Zr<sub>4</sub>Sc<sub>2</sub>C<sub>3</sub> (C2/m) by HSE06 → density of states within about 0.2 eV of the Fermi energy 0.506 states/eV per atom
In3AlGa3SbAs6 (Cm) by r2SCAN → cell volume per atom 25.9 A^3/atom
MgCd<sub>6</sub>Se<sub>6</sub>Te (R3m) by PBEsol → c<sub>13</sub> 34.92 GPa, c<sub>33</sub> 78.70 GPa, c<sub>44</sub> 12.60 GPa, Poisson's ratio from the Hill-averaged bulk and shear moduli 0.363, polycrystalline longitudinal elastic wave velocity v<sub>l</sub> 3.590 km s⁻¹, transverse acoustic velocity v<sub>T</sub> in polycrystalline form 1.664 km s⁻¹
AlInGa2O4F4 (Amm2) by HISS+SOC → maximum phonon frequency at Γ (simulation cell) 772.6 cm^-1, mixing energy relative to AlGa<sub>3</sub>O<sub>4</sub>F<sub>4</sub> and AlIn<sub>3</sub>O<sub>4</sub>F<sub>4</sub> in the P3m1 structure 33.56 meV atom⁻¹
SnPb<sub>4</sub>SeTe<sub>4</sub> (C2/m) by r²SCAN+rVV10 → calculated E<sub>g</sub> 0.66 eV
Ba<sub>3</sub>MgAg<sub>2</sub> (P4/mmm) by MS0 → ΔH<sub>f</sub> -0.17 eV atom⁻¹
Ag<sub>2</sub>TlBiCl<sub>6</sub> (R3), (0001)-plane biaxial strain: +1% by r2SCAN → total energy per atom referenced to zero strain 0.470 meV atom⁻¹, average of the two in-plane principal stresses (tension taken as positive) 0.265 GPa
PdCuGa<sub>2</sub> (Fm-3m) by AM05 → cell volume per atom 13.7 A^3/atom
ScHfMo<sub>4</sub> (F-43m) by PBEsol → cell volume per atom 17.6 A^3/atom
InAl2As3 (Imm2), at 1 GPa by HSE06 → calculated E<sub>g</sub> 2.00 eV
Rb2VMnF6 (Fm-3m) by r2SCAN → ΔH<sub>f</sub> -3.05 eV atom⁻¹
CaF2-type nickel disilicide, -2.25% biaxial strain parallel to (110), zero out-of-plane strain by r2SCAN → softest optical mode frequency at q = 0 (negative if unstable) 337.2 cm^-1, electron-phonon mass enhancement parameter λ 0.252, electronic mean free path at T = 300 K 15.35 nm
BeZnSe<sub>2</sub> (P-4m2), +2% [001] uniaxial strain, lateral dimensions fixed by HSE06 → calculated E<sub>g</sub> 3.38 eV
Mg5Se2Te3 (I-4m2) by HSE06 → c<sub>33</sub> 49.78 GPa, c<sub>44</sub> 20.42 GPa, Poisson's ratio from the Hill-averaged bulk and shear moduli 0.341, polycrystalline longitudinal elastic wave velocity v<sub>l</sub> 4.113 km s⁻¹, transverse acoustic velocity v<sub>T</sub> in polycrystalline form 2.020 km s⁻¹, elastic Debye temperature θ<sub>D</sub> 215.9 K
CsSrBiBr<sub>6</sub> (P312) by PBEsol (remark: without LO-TO splitting) → highest phonon wavenumber at q = 0 (without LO–TO splitting) 160 cm^-1
C54 titanium digermanide by LDA (VWN) → density of states within about 0.2 eV of the Fermi energy 0.369 states/eV per atom
SnGe<sub>12</sub>Si<sub>3</sub> (P3m1), (0001)-plane biaxial strain: +3% by GFN1-xTB (tight binding) → cell volume per atom 25.3 A^3/atom
Sr<sub>2</sub>Au<sub>3</sub>Si (R-3m) by PET-OMat-S (machine-learned potential) → bulk modulus B 58 GPa
Ag<sub>2</sub>Cu<sub>2</sub>TiS<sub>4</sub> (I-42m) by PBEsol → c<sub>13</sub> 57.95 GPa, c<sub>33</sub> 106.6 GPa, c<sub>44</sub> 21.65 GPa, Poisson's ratio from the Hill-averaged bulk and shear moduli 0.337, polycrystalline longitudinal elastic wave velocity v<sub>l</sub> 4.657 km s⁻¹, transverse acoustic velocity v<sub>T</sub> in polycrystalline form 2.311 km s⁻¹
Cu<sub>2</sub>ZnGeTe<sub>2</sub>S<sub>2</sub> (Fmm2) by BEEF-vdW → calculated E<sub>g</sub> 0.00 eV
FrRb<sub>2</sub>Ag<sub>3</sub>P<sub>2</sub> (R-3m) by r2SCAN → softest optical mode frequency at q = 0 (negative if unstable) 43.11 cm^-1, direction-averaged optical dielectric constant 6.396, direction-averaged n(0) 2.529
SrTiSb (I4/mmm), +1% biaxial strain in the (110) plane, other dimensions held by MACE-MPA-0 (machine-learned potential) (remark: without LO-TO splitting) → highest phonon wavenumber at q = 0 (without LO–TO splitting) 163 cm^-1
C49 hafnium digermanide, (010)-plane biaxial strain: -3% by r2SCAN → softest optical mode frequency at q = 0 (negative if unstable) 80.32 cm^-1
Cs2BaCl2Br2 (I4/mmm), on the lattice of Cs2PbCl2Br2 by r2SCAN (remark: without LO-TO splitting) → highest phonon wavenumber at q = 0 (without LO–TO splitting) 305 cm^-1
AgSnBi (F-43m) by PBEsol → softest optical mode frequency at q = 0 (negative if unstable) 71.07 cm^-1
Hf<sub>2</sub>Si (dihafnium silicide) (I4/mcm), (001)-plane biaxial strain: +2.4% by PET-OMAD-S (machine-learned potential) (remark: without LO-TO splitting) → highest phonon wavenumber at q = 0 (without LO–TO splitting) 344 cm^-1
Ge5C (I-4m2) by r2SCAN → cell volume per atom 18.8 A^3/atom
Ti<sub>2</sub>Pt<sub>2</sub>NiCuAl<sub>2</sub> (P-4m2), uniaxial strain ∥ [001]: -2% by PBEsol (remark: without LO-TO splitting) → highest phonon wavenumber at q = 0 (without LO–TO splitting) 345 cm^-1
La<sub>2</sub>AuSi (Amm2) by PBEsol → density of states within about 0.2 eV of the Fermi energy 0.945 states/eV per atom, mean Fermi speed 2.479 10⁵ m/s, G<sub>H</sub> 25.14 GPa, Young's modulus E in the Hill approximation 66.84 GPa, intraband plasma frequency ω<sub>p</sub> (isotropic average) 2.980 eV, direction-averaged ρλ 17.15 10⁻¹⁶ Ω m²
GaAl<sub>4</sub>PN<sub>4</sub> (P1) by PBEsol (remark: doubtful) → harmonic average of the effective mass of holes over crystal directions 1.248 m0
NiCo<sub>2</sub>Ge<sub>2</sub> (P3m1) by OFR2 → density of states within about 0.2 eV of the Fermi energy 0.861 states/eV per atom
Mg<sub>2</sub>SeTe (R3m) by r2SCAN → mass density 3.556 g/cm3, average nearest-neighbor distance ⟨d<sub>NN</sub>⟩ 2.631 angstrom, unit-cell parameter a 4.379 angstrom, lattice constant c 21.52 angstrom, smallest separation between any magnesium atom and another atom 2.572 angstrom